Simulation summary

When the second transition state in the aqueous cleavage of the Zn-O bond of Zn(OH)(H2O)2-OZn(OH)(H2O)2 (a cluster model of an oxide of In, Ga, Zn or Sn, such as IGZO or ITO) by HF2⁻ with NH4⁺ (3 further explicit waters, etchant at 1 mol/L, its parts already together, a path on which the metal first binds the new group; at this point: Zn-O breaks) is calculated with ωB97M-V/SMD//B3LYP-D4, the Wiberg bond index (WBI) for the Zn-O bond to the departing group is 0.04, the IAO charge on the central Zn atom is 1.56 e and the IAO partial charge of the leaving oxygen atom is -1.07 e.
When gaseous PdF4 (name: palladium tetrafluoride) is calculated with ωB97M-V//ωB97X-D3(BJ), the F 2p component of the MO emptied upon vertical ionization is 55 %, the Pd 4d component of the MO emptied upon vertical ionization is 44 % and the r_rms of the orbital vacated on vertical ionisation is 1.5 Å.
When an O atom (bonded to 2 In and 2 Zn; 3.90 Å from the defect) at interstitial H (charge +1; as a hydroxyl; nearest metals Zn at 2.4 Å, Zn at 2.6 Å, Zn at 2.6 Å, Zn at 2.6 Å and Zn at 2.7 Å) in non-crystalline In-Zn oxide of metal composition In:Zn = 1:2 is calculated with r²SCAN (remark: such values missed their lab check; a learned potential made the glass; the structure isn't a minimum in HSE06), the ¹⁷O quadrupolar coupling constant C_Q is 2.11 MHz and the η (EFG) is 0.38.
We ran r²SCAN on Cu_Nb at the (112) CTB in Nb (space group Im-3m, No. 229) (after a lateral shift from the ideal structure) and found that its QTAIM charge of Cu in the site adjacent to the fault plane is -0.86 e, its distance between copper and its closest atom, for Cu on the site nearest the fault plane is 2.789 Å, its Bader charge of Cu far from the fault is -0.87 e, its nearest-neighbor distance of Cu far from the fault is 2.831 Å and its relaxation volume Ω_rel in the bulk-like region distant from the fault is -6.0 Å^3.